Simulation summary

Cu16ZnGeB14Se32 (I-4, no. 82), ISPIN = 1 by r2SCANh => density 5.70 g/cm³
SrMg6In4 (P-6m2) by r2SCAN+rVV10 => shear modulus 21 GPa, Young's modulus 54 GPa
CdZn2Se3 (Imm2) by r2SCAN+rVV10 => density 5.48 g/cm³, energy above competing phases 7 meV/atom, cohesive energy 2.92 eV/atom
Pb2MnTeO6 (Fm-3m, no. 225) by r2SCAN+U => net magnetic moment 0.0 μB per atom
Ir16O45(ClO3) (R3, no. 146), ISPIN = 1 by r²SCAN => formation energy -0.6 eV per atom
ordered SrSe0.25S0.75 (C2/m, no. 12) by G₀W₀@r2SCAN (with r2SCAN's spin-orbit coupling added) => calculated least direct gap by G0W0 with spin-orbit coupling 4.53 eV, calculated excess of the least direct gap over the band gap by G0W0 with spin-orbit coupling 0.38 eV
InGa2As3 (Cc, no. 9) by r²SCAN => bulk modulus 67 GPa
Fe2GeO5 (P-1, no. 2) by r2SCAN+U => energy of the cheapest swap of two unlike atoms 0.61 eV
OsSbTe (P-1), no spin by r2SCAN+rVV10 => density 10.90 g/cm³, cohesive energy 4.71 eV/atom [measured: OsSbTe (arsenopyrite type, P21/c): density 10.96 g/cm³ (298 K, X-ray density)]
CaSc2S4 (Pnma, no. 62) by r²SCAN => electrons' distance to the next band at their edge 0.44 eV, holes' least distance to the next band, among the states near their edge 0.12 eV, hole mass in the lightest direction 0.39 mₑ, hole mass in the heaviest direction 2.36 mₑ, distance from the holes' edge to the other spin's 0.00 eV, holes' distance to the next band at their edge 0.22 eV
ErMnSi(101) slab (Pnma, no. 62) by RPBE => adsorption energy of O by RPBE -2.61 eV
Cu2InBS4 (I-42m, no. 121) by r²SCAN => density 4.58 g/cm³, energy above competing phases 20 meV/atom, cohesive energy 4.05 eV/atom
Ca3LaCr2Ti2O12 (P1, no. 1) by r2SCAN+U => formation energy -3.2 eV per atom
MgSiAsP(012) slab (I2_12_12_1, no. 24) by r2SCAN+rVV10 => ionization potential 5.5 eV
In3VO6 (R-3) by r2SCANh => formation energy -2.1 eV per atom
CaAgP (P-62m, no. 189) by HSE => calculated least direct gap 0.16 eV, calculated band gap with spin-orbit coupling 0.15 eV